First-principles data

- B-Ta2O5 (space group C2/c), Ru on Ta's site: DD-RSH-CAM (remark: less sure for a partly filled d or f shell) transition level (+3/+1) above E_v 1.22 eV, transition level (+3/+1) below E_c 4.44 eV, donor level (+1/0) above E_v 1.68 eV, donor level (+1/0) below E_c 3.98 eV, acceptor level (0/−1) above E_v 2.81 eV, acceptor level (0/−1) below E_c 2.84 eV
- gaseous VCl3(NMe2), name: trichloro(dimethylamido)vanadium: ωB97M-V//ωB97X-D3(BJ) ΔE_relax (anion, neutral geometry → anion geometry) -0.52 eV
- bare Si(100), with buckled dimers (p(2×2)), surface Si atom (bonded to 3 Si, and to S of the adsorbate; 0.2 Å below the adsorbate-free surface's top heavy atom) beside reacted H2S (split into SH (on Si) and H (on Si)), coverage 0.85 per nm²: r2SCAN+rVV10 (remark: other products may be lower) shortest Si–Si bond length 2.36 Å, longest Si–Si bond 2.44 Å, surface–adsorbate Si–S bond length 2.16 Å
- isolated system of one neutral chlorine atom and one neutral rhodium atom, lowest electronic state found, positive when Rh carries the partial positive charge: scalar-relativistic r2SCAN permanent dipole moment (PDM) at R = 1.2 Å 0.86 D, permanent dipole moment (PDM) at R = 1.3 Å 1.13 D, permanent dipole moment (PDM) at R = 1.4 Å 1.25 D, permanent dipole moment (PDM) at R = 1.5 Å 1.38 D, permanent dipole moment (PDM) at R = 1.6 Å 1.58 D, permanent dipole moment (PDM) at R = 1.8 Å 2.25 D
- bare InP(110) surface, surface In atom (bonded to 3 P, and to F of the adsorbate; 0.3 Å below the adsorbate-free surface's top heavy atom) beside reacted XeF2 (split into Xe (with no bond to the surface), F (on P) and F (on In)), 0.68 nm⁻² coverage: r2SCAN+rVV10 (remark: other products may be lower) distance from In to its nearest bonded P neighbour 2.51 Å, maximum In–P bond length 2.64 Å, surface–adsorbate In–F bond length 1.98 Å
- wurtzite Al0.75Sc0.25N with substitutional Ti (8.33% of cations) and substitutional C (8.33% of anions), σ = 0, single SQS configuration, Al32Sc12Ti4C4N44: r2SCAN+rVV10 effective number of nearest neighbors of N 3.8, average first-shell bond length of N 1.941 Å, effective number of nearest neighbors of C 4.0, average first-shell bond length of C 1.992 Å
- Pnma Rh2Si(010) with one adsorbed N atom per cell, cell cross-section parallel to the surface: 80 Å²: r2SCAN + Boltzmann transport (remark: this method missed its lab check on pure metals; a wider cell would probably scatter more) 1 - p (0 for a specular surface) 0.644, one surface's contribution to (ρ − ρ_0)d in a thick film, averaged over all current directions 15.14 μΩ cm nm, (ρ − ρ_bulk)·d per surface of a thick film, current parallel to [100] 20.03 μΩ cm nm, (ρ − ρ_bulk)·d per surface of a thick film, current parallel to [001] 10.25 μΩ cm nm, cross section for diffuse scattering per defect 16.3 Å², surface-defect resistivity increase times thickness, referred to the clean surface, per 1 nm⁻² of defects 3.82 μΩ cm nm
- alpha-Al2O3 (space group R-3c), Ge on Al's site next to interstitial H, in its lowest form at each charge: hybrid DFT (HSE06) (remark: not checked against measurements) lowest principal value of the elastic dipole tensor for q = -2, E_F = E_VBM (positive = expansive) 15.1 eV, middle principal elastic dipole moment at charge -2, Fermi level at VBM (sign convention: positive expands the crystal) 38.3 eV, highest elastic dipole principal value for the defect with charge -2, Fermi level at the top of the valence band (expansion positive) 38.3 eV
- gas-phase dissociation GaCl(OMe) → Ga(OMe) + Cl: r2SCAN-D4//ωB97X-D3(BJ) (remark: not checked against measurements) bond strength (BDE, 0 K) 2.35 eV
- Fe (space group Im-3m, #229), vacancy-trapped hydrogen, FM, H coordinated by 5 Fe: RPBE minimum H-Fe distance 1.69 Å, off-center displacement of H from the vacancy at the nearest ideal Fe site 1.21 Å
- IrAl (space group Pm-3m, #221), unsupported Ø 0.8 nm nanowire with [110] axial orientation, made, modeled as a periodic Al8Ir8 cell of 16 atoms: DFT (r2SCAN) fractional coordination loss 1 − ⟨Z⟩/Z_bulk of the ideal cut (neighbors within 3.11 Å) 34 %, fraction of atoms with CN < CN_bulk in the ideal bulk-truncated structure 88 %
- C6H6 on Ru(0001): rev-vdW-DF2 (remark: this method missed its lab check) adsorption energy (negative values indicate binding) -2.45 eV, reaction energy of formation from gaseous CH4 and gaseous H2 3.92 eV
- C2H5* → CH3* + CH2* on Al/Rh-terminated RhAl(110): harmonic transition-state theory on optB88-vdW//rev-vdW-DF2 (remark: the same calculation in rev-vdW-DF2 missed its lab check on barriers) log10 of the rate constant of the forward reaction in s⁻¹ at 200 °C -2.1, log10 of the rate constant of the forward reaction in s⁻¹ at 300 °C 0.4, log10 of the rate constant of the forward reaction in s⁻¹ at 400 °C 2.2, base-10 logarithm of the per-site reverse rate constant in s⁻¹ at 300 °C and unit coverages 5.7
- ordered Hf0.5Zr0.5O2 (space group Pc, #7), F–H complex (F_O–H_i), polar orthorhombic phase, Hf and Zr in alternate (001) planes, charge -1, spin 1/2, on the O site with 1 Hf and 2 Zr at a mean 2.11 Å, about C1 symmetry, nucleus: O with 2 Hf at 2.04 to 2.08 Å, 1 Zr at 2.17 Å and 1 H at 2.32 Å, 3.38 Å from the atom with the most spin: r2SCAN on HSE06 geometries (remark: this charge is never the stable one; in a test radical the isotropic part was over 25% off the all-electron value) ¹⁷O A_iso -15.3 MHz, anisotropic ¹⁷O hyperfine coupling constant b (A∥ = a + 2b) -4.94 MHz
- 2-atom aluminum nucleus on the clean distorted cubic TaN(100) surface, lowest-energy structure found, unreacted with the surface: r2SCAN+rVV10 (remark: this method missed its lab check; the program warned about an electronic state; the slab's magnetism may be an artefact; a soft, vacancy-free slab, unlike the real crystal) energy released per atom when isolated adatoms aggregate into the cluster (positive if exothermic) 0.12 eV, reaction energy for cluster(N) → cluster(N−1) + isolated adatom, all adsorbed 0.24 eV, excess energy per atom relative to the bulk metal 0.24 eV, per-atom atomization energy of the supported cluster, to free atoms and the bare surface 3.50 eV
- gaseous [Ti(CF3)4]2: PBE0-D3(BJ) (remark: a species has a lower, rearranged form) shortest Ti–C bond distance between the central atom and a ligand 2.107 Å, longest center-to-ligand Ti-C distance 2.815 Å, IAO partial charge of the central Ti atom 1.19 e, atoms-in-molecules (AIM) charge of the central Ti atom 2.00 e, interatomic distance between the two central atoms 4.170 Å
- non-crystalline Ga-Zn oxide of metal composition Ga:Zn = 5:1, Ga atom (bonded to 4 O; to 5 O without the defect; 3.65 Å from the defect) at an O vacancy holding one H (charge +1; as H on metal; the missing O was bonded to 3 Ga; nearest metals Ga at 1.8 Å, Ga at 2.0 Å, Ga at 2.0 Å, Zn at 3.2 Å and Ga at 3.4 Å): LAK on r2SCAN geometries (remark: such values missed their lab check; a learned potential made the glass; includes a lasting rearrangement of the glass; the sign means little, as η is near 1) NQCC C_Q for Ga-71 -13.8 MHz
- second transition state in the aqueous cleavage of the Si-N bond of Si(NH2)2-NH in the ring Si(NH2)2NH(SiH2NH)2 (a cluster model of silicon nitride) by water, 3 further explicit waters, in pure water, associative path; at this point: H transfer: B3LYP-D4/C-PCM Si–N(leaving group) distance 1.928 Å, magnitude of the imaginary frequency ν‡ 979 cm^-1
- Ruddlesden-Popper Ba2TiO4, (001) film at 0% biaxial strain, space group I4/mmm, the ideal Ruddlesden-Popper cell's axes a ≤ b: DFT (LDA) (remark: the same calculation in PBEsol on the r2SCAN+rVV10 structure missed its lab check) optical dielectric constant ε_opt (E ∥ a) 5.37, ion-clamped dielectric constant along b 5.37, ε_∞ along c 5.07
- InGaZnO4 with an amorphous structure, In atom (neighbours O at 2.11, 2.11, 2.13, 2.14 and 2.14 Å; nearest metal Ga at 2.98 Å; 2.37 Å from the defect) at an O vacancy (charge +1; the missing O was bonded to 3 In and 1 Zn; nearest metals In at 2.1 Å, In at 2.3 Å, In at 2.4 Å, Zn at 2.4 Å and Zn at 3.0 Å): LAK on r2SCAN geometries (remark: not checked against measurements; a learned potential made the glass; it may ionize in a larger cell; the isotropic part lacks core polarization; this form is never the stable one in HSE06) ¹¹⁵In isotropic hyperfine coupling constant 229 MHz, ¹¹⁵In HFCC (smallest-magnitude principal component) 217 MHz, principal hyperfine parameter A_ii of ¹¹⁵In (second largest in magnitude) 218 MHz, ¹¹⁵In hyperfine interaction along the principal axis of strongest coupling 252 MHz
- free-standing (011) slab of nonpolar orthorhombic (Pbcn) HfO2 with 8 cation layers, indices based on a 4.9 × 5.7 × 5.2 Å unit cell, bare surfaces: r2SCAN+rVV10 (remark: the same calculation in HSE06 missed its lab check; the k-mesh can miss a band edge) E_vac − E_VBM(bulk) averaged over both surfaces 8.02 eV
- wurtzite ZnO with Mg on 75% of the cation sites, stress-free, one quasi-random Mg36Zn12O48 cell: DFT (LDA) (remark: not checked against measurements) static dielectric constant in the c-plane, strain-clamped 6.11, static dielectric tensor component ε_33 at fixed strain 7.42
- PtAl2 (space group Fm-3m): RPBE + defect scattering theory (remark: not checked against measurements; this defect holds the excess only below a site fraction of about 6e-03 at 400 °C) residual resistivity per at.% excess Al (dilute limit, Al interstitials as the compensating defect) 8.70 uOhm cm
- reaction Ni(tmeda)Cl2* → Ni(CH3N(CH3)CH2CHN(CH3)CH3)Cl2* + H* on Si-terminated NiSi2(111), tmeda: tetramethylethylenediamine: harmonic transition-state theory on r2SCAN+rVV10//rev-vdW-DF2 (remark: the same calculation in rev-vdW-DF2 missed its lab check on barriers; may be bound too weakly, as this method favours another spin; a much lower path may exist; it probably has a faster way to split) log10 of the rate constant of the forward reaction in s⁻¹ at 200 °C -16.8, log10 of the rate constant of the forward reaction in s⁻¹ at 300 °C -11.5, log10 of the rate constant of the forward reaction in s⁻¹ at 400 °C -7.7, base-10 logarithm of the per-site reverse rate constant in s⁻¹ at 300 °C and unit coverages -6.9, log10 of the reactive sticking coefficient at 300 °C -16.8
- ZrSi2 (space group Cmcm, #63), Zr vacancy (V_Zr): DFT (r2SCAN) ΔV_rel, 96-site supercell -7.3 Å3
- cobalt solute at the Σ11[1-10](332) symmetrical tilt grain boundary in face-centered cubic copper, areal solute density 1/1.20 nm⁻²: DFT (r2SCAN) (remark: not checked against measurements) solute energy at the most stable free-surface site on either side of the fracture, relative to substitutional solution in bulk Cu (negative = segregates) 0.00 eV
- Si dangling-bond centre with three Si neighbours near the interface of SiO2 and Si0.75Ge0.25(001) strained to Si, 0.8 Å into the Si0.75Ge0.25 from interface 2, total charge 0, reaction: Si• + HCl → Si-Cl + H: LC-ωPBE (remark: one path at one site in one model; the released atom ends up bonded, not free; not checked against measurements) barrier for the forward reaction 0.70 eV, E_TS − E_FS 1.58 eV, energy difference between final and initial states, E_f − E_i -0.88 eV
- amorphous Ga2O3, O atom (bonded to 3 Ga; 3.95 Å from the defect) at interstitial H (charge -1; as H on metal; nearest metals Ga at 1.5 Å, Ga at 2.9 Å, Ga at 2.9 Å, Ga at 3.0 Å and Ga at 3.0 Å): LAK on r2SCAN geometries (remark: such values missed their lab check; a learned potential made the glass; usually not the lowest form at this charge; includes a lasting rearrangement of the glass) C_Q (e²qQ/h) of ¹⁷O 5.98 MHz
- gaseous Hf(OMe)4, name: tetramethoxohafnium: ωB97M-V//ωB97X-D3(BJ) (remark: not checked against measurements; the ion is at best metastable) adiabatic electron affinity EA_ad -0.78 eV, vertical detachment energy (VDE) of the anion 1.05 eV
- aqueous scission of the germanium–oxygen bond in Ge(OH)3-OGeH3 (a molecular model for GeO2) by HF in the presence of H3O⁺, 3 additional explicit water molecules, 1 M preassociated etchant, associative pathway: ωB97M-V/SMD//B3LYP-D4 (remark: this method missed its lab check) electronic energy ΔE of the product complex referenced to the free reactants -61.4 kJ mol⁻¹
- amorphous In-Ga-Zn oxide (In:Ga:Zn = 3:1:2), O atom (neighbours Ga at 1.84 Å (which has 4 O), Zn at 2.00 Å (4 O), In at 2.25 Å (6 O)), defect-free, quenched sample 5: HSE06 ΔSCF on r2SCAN geometries (remark: not checked against measurements; a learned potential made the glass) O 1s XPS binding energy shift vs. the mean over O atoms in the defect-free film -0.05 eV
- reaction Al(SiH3)2⁺(g) → Al(SiH3)⁺(g) + SiH3(g): ωB97M-V//ωB97X-D3(BJ) (remark: not checked against measurements) fragmentation energy at 0 K 2.65 eV